Q: What does ωB97M-V/SMD//B3LYP-D4 with no outer waters give for the monocation [Al(HO2)(OH)(H2O)4]⁺ in water solution (octahedral, singlet, ligand bound by 1 O, protonated at O; ligand, in any protonation state: peroxide)?
A: The WBI between Al and the ligand's donor O is 0.49, the bond order between aluminum and coordinated OH⁻ from Wiberg analysis is 0.58, the Al–Ow Wiberg bond index (min) is 0.32 and the highest Wiberg bond index (WBI) between Al and a coordinated water molecule is 0.34.